First-principles data

ZrWMo in Imma, (011) surface, ending in half a plane of W over Zr | DFT-r2SCAN | outward displacement of the outermost W atoms relative to the slab centre -0.29 Å
Y₂Co(SO₄)₂(TeO₃)₂(010) in P1̄, terminated by O over O and OTe | r²SCAN+U | outward displacement of the outermost O atoms relative to the slab centre -0.14 Å
CeAg2Ge2 in I4/mmm, (001) surface, ending in half a plane of Ag over Ge | DFT-r2SCAN | outward displacement of the outermost Ag atoms relative to the slab centre -0.53 Å
CdZn4O5 in I-4m2, (100) surface, ending in CdZn4O5 over CdZn4O5 | DFT-r2SCAN | outward displacement of the outermost Cd atoms relative to the slab centre -0.06 Å
Yb₂GeSe₄(201̄) in P2₁/m, terminated by Yb over 4 Se | r²SCAN+rVV10 | outward displacement of the outermost Yb atoms relative to the slab centre -0.93 Å
Zr2Pd3Cu in P4mm, (100) surface, ending in half a plane of ZrPd2 over ZrPdCu | DFT-r2SCAN | outward displacement of the outermost Zr atoms relative to the slab centre -0.14 Å
Ba₂Pd₂Ga₃ intermetallic in C2/m, (201̄) slab, terminated by Ba over Ga | DFT-r2SCAN | outward displacement of the outermost Ba atoms relative to the slab centre -0.32 Å
SmMoO₄F(102̄) in P2₁/c, terminated by O over F and 2 O | DFT-r2SCAN | outward displacement of the outermost O atoms relative to the slab centre -0.52 Å
magnesium iridium oxide (MgIr₂O₆) in P4₂/mnm, (001) slab, terminated by half a plane of MgO₂ over IrO₂ | DFT-r2SCAN | outward displacement of the outermost Mg atoms relative to the slab centre -0.16 Å | outward displacement of the outermost O atoms relative to the slab centre -0.04 Å
Sr3CuFe2O8 in Pmmm, (001) surface, ending in half a plane of CuO over O | DFT-r2SCAN | outward displacement of the outermost Cu atoms relative to the slab centre -0.04 Å | outward displacement of the outermost O atoms relative to the slab centre 0.05 Å
barium bismuth zirconium oxide (Ba₂BiZrO₆) in P1̄, (100) slab, terminated by half a plane of Bi over O | DFT-r2SCAN | outward displacement of the outermost Bi atoms relative to the slab centre -0.23 Å
CsSO3F in P21/c, (100) surface, ending in F over O | DFT-r2SCAN | outward displacement of the outermost F atoms relative to the slab centre 0.02 Å
ordered Ta₁.₈Nb₀.₂O₅(100) in I4̄, terminated by half a plane of O over TaO | DFT-r2SCAN | outward displacement of the outermost O atoms relative to the slab centre -0.11 Å
GdCBr(001) in C2/m, terminated by Br over Gd | r²SCAN+rVV10 | outward displacement of the outermost Br atoms relative to the slab centre 0.01 Å
cotunnite-type calcium fluoride(011), terminated by F over F and Ca | DFT-r2SCAN | outward displacement of the outermost F atoms relative to the slab centre -0.22 Å
lanthanum nickel germanide (La₃Ni₄Ge₄) in Immm, (107) slab, terminated by Ni over Ni and 2 Ge | DFT-r2SCAN | outward displacement of the outermost Ni atoms relative to the slab centre -0.44 Å
half-Heusler TiPtSn(100), terminated by half a plane of Pt over TiSn | DFT-r2SCAN | outward displacement of the outermost Pt atoms relative to the slab centre -0.35 Å
Ba6Bi3O in Cmc21, (110) surface, ending in Ba over Bi and Ba | r²SCAN+rVV10 | outward displacement of the outermost Ba atoms relative to the slab centre -0.21 Å
C₆H₁₈N₂O₆S₂Zn(110) in C2/c, terminated by H over C, O (out of HO), H (out of HO), Zn and S | r²SCAN+rVV10 | outward displacement of the outermost H atoms relative to the slab centre -0.07 Å
lanthanum scandium platinum silicide (LaScPt₂Si₂) in P3̄m1, (101̄0) slab, terminated by half a plane of LaSc over PtSi | DFT-r2SCAN | outward displacement of the outermost Sc atoms relative to the slab centre -0.14 Å | outward displacement of the outermost La atoms relative to the slab centre -0.43 Å
LiSr₂Al(CN₂)₄(001) in C2/c, terminated by half a plane of N over C | DFT-r2SCAN | outward displacement of the outermost N atoms relative to the slab centre -0.45 Å
Ga4TiO8 in C2/m, (001) surface, ending in O over Ga | DFT-r2SCAN | outward displacement of the outermost O atoms relative to the slab centre -0.06 Å
LaZnSn intermetallic in P6₃/mmc, (0001) slab, terminated by half a plane of La over Sn | DFT-r2SCAN | outward displacement of the outermost La atoms relative to the slab centre -0.45 Å
L12 triiron aluminide(110) in Pm3̄m, terminated by half a plane of Fe over FeAl | DFT-r2SCAN | outward displacement of the outermost Fe atoms relative to the slab centre -0.17 Å
Ca₈Ga₂Al intermetallic in C2/m, (010) slab, terminated by Ca₈Ga₂Al over Ca₈Ga₂Al | DFT-r2SCAN | outward displacement of the outermost Al atoms relative to the slab centre -0.10 Å | outward displacement of the outermost Ga atoms relative to the slab centre -0.42 Å
yttrium nickel silicide (YNiSi₂) in Cmcm, (131) slab, terminated by Ni over Si | DFT-r2SCAN | outward displacement of the outermost Ni atoms relative to the slab centre -0.32 Å
Sr₃Se₂S(101̄1) in P3̄m1, terminated by half a plane of Sr over Se, Sr and S | r²SCAN+rVV10 | outward displacement of the outermost Sr atoms relative to the slab centre -0.08 Å
NiAs-type CuSn(0001), terminated by half a plane of Cu over Sn | DFT-r2SCAN | outward displacement of the outermost Cu atoms relative to the slab centre -0.22 Å
double perovskite LiBa₂OsO₆(100), terminated by half a plane of Ba over O | DFT-r2SCAN | outward displacement of the outermost Ba atoms relative to the slab centre -0.33 Å
bismuth magnesium vanadium oxide (BiMgVO₅) in P2₁/c, (010) slab, terminated by O over O | DFT-r2SCAN | outward displacement of the outermost O atoms relative to the slab centre -0.28 Å
yttrium aluminum sulfide (YAlS₃) in Pnma, (010) slab, terminated by half a plane of Al over S | DFT-r2SCAN | outward displacement of the outermost Al atoms relative to the slab centre -0.52 Å
hafnium titanium nitride (Hf₂Ti₃N₄) in P3̄m1, (101̄0) slab, terminated by Hf (out of HfTiN) over TiN (out of HfTiN) and TiN₂ | DFT-r2SCAN | outward displacement of the outermost Hf atoms relative to the slab centre -0.13 Å